Simulation summary

Calculations on La2InGaTe5 (Cmc21) with r2SCAN+rVV10 yield a number of electrons in occupied 4s states per Ga atom of 1.2, an E_F-referenced center of mass of the occupied Ga 4s partial DOS of -7.20 eV, a number of electrons in occupied 4p states per Ga atom of 1.8, a number of electrons in occupied 5s states per Te atom of 1.7, an E_F-referenced center of mass of the occupied Te 5s partial DOS of -11.64 eV and a number of electrons in occupied 5p states per Te atom of 4.4.
With DFT (r2SCAN), we obtain for orthorhombic Al₆MgNi₅ (#65) a volume of 12.5 Å3/atom.
Calculations on Na3Ce2AcS6 (C2/m) with r2SCAN+rVV10 yield a m*_DOS (electrons) of 3.9 m0, an effective density of states in the conduction band at 300 K of 1.9e+20 cm⁻³, a spacing of the two lowest conduction bands in the spin channel of the CBM of 0.01 eV, a m_dh* of 32 m0, a N_v at 300 K of 4.6e+21 cm⁻³ and an energy separation to the next valence band of the same spin of 2.00 eV.
Calculations on monoclinic Cu₂Mg₃Y₄ (#12) with DFT (r2SCAN) yield a Drude plasma energy ħΩ_p of 2.32 eV, a r.m.s. Fermi speed of 2.74 ×10⁵ m/s, a bulk resistivity × electron mean free path of 28.1 ×10⁻¹⁶ Ω m², a minimum plasma frequency of 2.01 eV, a largest principal value of ω_p of 2.77 eV and a product of resistivity and electron mean free path along the most favourable axis of 22.5 ×10⁻¹⁶ Ω m².
Calculations on tetragonal Cu₃NbZn₂ (#123) with DFT (r2SCAN) yield a niobium 4d density of states at the Fermi energy per eV per niobium atom of 1.07, a copper 3d density of states at the Fermi energy per eV per copper atom of 0.11 and a zinc 3d density of states at the Fermi energy per eV per zinc atom of 0.008.
With r2SCAN+rVV10, we obtain for La3ZnO (Imma) a lanthanum 5d density of states at the Fermi energy per eV per lanthanum atom of 0.81, a lanthanum 4f density of states at the Fermi energy per eV per lanthanum atom of 0.095, a zinc 3d density of states at the Fermi energy per eV per zinc atom of 0.012 and an oxygen 2p density of states at the Fermi energy per eV per oxygen atom of 0.039.
Calculations on monoclinic Ru₂Sc₄Sn₅ (#10) with DFT (r2SCAN) yield a bulk modulus of 82 GPa.
With DFT (r2SCAN), we obtain for monoclinic Ag₂IrLaO₆ (#14) a silver 4d density of states at the Fermi energy per eV per silver atom of 0.31, a lanthanum 5d density of states at the Fermi energy per eV per lanthanum atom of 0.069, a lanthanum 4f density of states at the Fermi energy per eV per lanthanum atom of 0.039, an iridium 5d density of states at the Fermi energy per eV per iridium atom of 1.05 and an oxygen 2p density of states at the Fermi energy per eV per oxygen atom of 0.35.
Calculations on BaAg2Ge2 (I4/mmm) with DFT (r2SCAN) yield a lightness in the CIE L*a*b* color space of 71, an a* (CIELAB colour) of -1, a CIELAB b* of 0.00 and a chroma (C*_ab) of 1.
Calculations on monoclinic GeRuSiY (#11) with DFT (r2SCAN) yield a mean Bader effective charge Q_B of Y of 1.70 e, a mean Bader effective charge Q_B of Ru of -1.36 e, a mean Bader effective charge Q_B of Ge of -0.84 e and a mean Bader effective charge Q_B of Si of 0.50 e.
Calculations on Y2ZnC (P63/mmc) with DFT (r2SCAN) yield an electronic DOS at the Fermi energy of 0.20 per eV per atom.
Calculations on K2TlCeSe4 (P2/m) with r2SCAN+rVV10 yield an average Bader volume per K atom of 21.6 Å^3, an average Bader volume per Tl atom of 23.4 Å^3, an average Bader volume per Ce atom of 20.6 Å^3 and an average Bader volume per Se atom of 37.9 Å^3.
Calculations on tetragonal Ir₂ScY (#123) with DFT (r2SCAN) yield a (ρλ)_max (worst transport axis) of 21.9 ×10⁻¹⁶ Ω m².
Calculations on tetragonal AsBi₅La₈ (#82) with r2SCAN+rVV10 yield a mean Bader effective charge Q_B of La of 1.28 e, a mean Bader effective charge Q_B of Bi of -1.68 e and a mean Bader effective charge Q_B of As of -1.86 e.
With DFT (r2SCAN), we obtain for cubic Al₇Ni₃ (#229) a distance between the nearest nickel and aluminum atoms of 2.43 angstrom.
With DFT (r2SCAN), we obtain for tetragonal Cs₄PtS (#123) a volume of 44.9 Å3/atom.
Calculations on tetragonal Mg₅PdZn₄ (#123) with DFT (r2SCAN) yield a mean Bader effective charge Q_B of Mg of 1.55 e, a mean Bader effective charge Q_B of Pd of -1.87 e and a mean Bader effective charge Q_B of Zn of -1.47 e.
With DFT (r2SCAN), we obtain for Zr4RhPd (Cmmm) a number of electrons in occupied 4d states per Zr atom of 3.0, an E_F-referenced center of mass of the occupied Zr 4d partial DOS of -1.75 eV, a number of electrons in occupied 4d states per Rh atom of 8.3, an E_F-referenced center of mass of the occupied Rh 4d partial DOS of -2.88 eV, a number of electrons in occupied 4d states per Pd atom of 9.2 and an E_F-referenced center of mass of the occupied Pd 4d partial DOS of -3.85 eV.
Calculations on orthorhombic AlGaZn (#38) with DFT (r2SCAN) yield a lightness in the CIE L*a*b* color space of 94, an a* (CIELAB colour) of -2, a CIELAB b* of -1 and a chroma (C*_ab) of 2.
With DFT (r2SCAN), we obtain for tetragonal MgNi₃Ti₂ (#123) a number of electrons in occupied 3d states per Ti atom of 3.0, an E_F-referenced center of mass of the occupied Ti 3d partial DOS of -2.42 eV, a number of electrons in occupied 3d states per Ni atom of 8.8 and an E_F-referenced center of mass of the occupied Ni 3d partial DOS of -2.39 eV.
Calculations on tetragonal Co₂Hf₂Pt (#127) with DFT (r2SCAN) yield a number of electrons in occupied 5d states per Hf atom of 3.1, an E_F-referenced center of mass of the occupied Hf 5d partial DOS of -2.76 eV, a number of electrons in occupied 3d states per Co atom of 7.8, an E_F-referenced center of mass of the occupied Co 3d partial DOS of -2.19 eV, a number of electrons in occupied 5d states per Pt atom of 8.9 and an E_F-referenced center of mass of the occupied Pt 5d partial DOS of -3.61 eV.
Calculations on RbNa2Mn3(P2O7)2Cl (C2/c) with r2SCAN+U shifted to the HSE06 gap yield a principal index of refraction at λ = 589 nm with vibration direction 4° from c of 1.64, a refractive index (589 nm, nearly ⊥ bc plane) of 1.66 and a b-axis refractive index at 589 nm of 1.67.
With r2SCAN+U, we obtain for monoclinic CoMnO₈P₂ (#11) a conduction-band effective mass of 2.70 m0.
With r2SCAN+rVV10, we obtain for monoclinic CrK₂Np₂S₆ (#12) a total magnetic moment per atom of 0.91 μB per atom.